Relaxed structures from a DFT study of the reaction SiH4* + I* → SiH3* + HI* on Si-terminated NbSi2(10-12) precovered with 5.2 I per nm²

They can include metastable forms and reference structures, such as a clean host or a free molecule. Learned potentials proposed many of the starting structures, and made any amorphous part.

A slab (I8Nb27Si60), relaxed in rev-vdW-DF2 with the first 45 atoms held:
95
Lattice="14.3393 0 0 -4.658 10.7008 0 0 0 25" pbc="T T F"
Si 10.837 1.617 6
Si 6.56 2.243 6.037
Si -0.275 5.184 6
Si 9.787 5.81 6.037
Si 2.952 8.751 6
Si -1.325 9.377 6.037
Si 13.782 0.504 6.487
Si 2.67 4.071 6.487
Si 5.897 7.638 6.487
Nb 8.364 0.541 6.881
Si 4.105 1.081 6.863
Nb 11.592 4.108 6.881
Si 7.332 4.648 6.863
Nb 0.479 7.674 6.881
Si 10.559 8.215 6.863
Nb 0.284 2.986 7.313
Nb 3.511 6.553 7.313
Nb 6.738 10.12 7.313
Nb 1.702 0.082 7.744
Nb 4.929 3.648 7.744
Nb 8.156 7.215 7.744
Si 9.119 3.031 7.763
Si -1.993 6.598 7.763
Si 1.234 10.165 7.763
Si 12.238 1.901 8.138
Si 1.126 5.468 8.138
Si 4.353 9.035 8.138
Si 6.803 2.023 8.588
Si 2.526 2.649 8.626
Si 10.03 5.59 8.588
Si 5.753 6.216 8.626
Si -1.082 9.157 8.588
Si 8.981 9.783 8.626
Si 9.748 0.911 9.076
Si -1.364 4.478 9.076
Si 1.863 8.045 9.076
Nb 4.331 0.947 9.47
Si 0.071 1.487 9.451
Nb 7.558 4.514 9.47
Si 3.298 5.054 9.451
Nb 10.785 8.081 9.47
Si 6.525 8.621 9.451
Nb 10.589 3.393 9.901
Nb -0.523 6.96 9.901
Nb 2.704 10.526 9.901
Nb 12.01 0.501 10.289
Si 5.093 3.436 10.329
Nb 0.901 4.072 10.292
Si 8.313 7.003 10.312
Nb 4.126 7.633 10.286
Si -2.802 10.555 10.319
Si 8.227 2.297 10.708
Si 11.453 5.862 10.704
Si 0.334 9.431 10.706
Si 2.685 2.411 11.238
Si 12.845 3.057 11.156
Si 1.718 6.641 11.156
Si 9.169 9.571 11.226
Si 4.955 10.195 11.154
Si 5.921 5.986 11.262
Si -2.167 8.479 11.726
Si 5.724 1.309 11.756
Si 8.95 4.88 11.765
Nb 0.293 1.361 12.028
Nb 3.498 4.963 11.999
Nb 6.749 8.521 12.002
Si 10.481 1.858 12.176
Si -0.669 5.443 12.204
Si 2.581 8.99 12.179
Nb 3.323 0.206 12.43
Nb 6.579 3.77 12.446
Nb 9.809 7.349 12.38
Nb 8.007 0.81 12.84
Nb 11.231 4.385 12.844
Nb 0.099 7.959 12.842
Si 12.304 0.367 12.914
Si 1.159 3.963 12.91
Si 4.394 7.502 12.911
Si 4.21 2.76 13.101
Si 7.461 6.339 13.137
Si -3.788 9.753 13.218
Si 8.915 3.107 13.522
Si -2.27 6.74 13.53
Si 1.017 10.249 13.518
Si -1.062 2.955 13.737
Si 2.105 6.48 13.742
Si 5.437 10.113 13.747
I 3.158 1.526 15.1
I 6.381 5.051 15.118
I 6.96 0.411 15.564
I 10.178 3.98 15.569
I -1.043 7.713 15.558
I 5.968 9.475 16.144
I -0.622 2.321 16.16
I 2.532 5.858 16.171
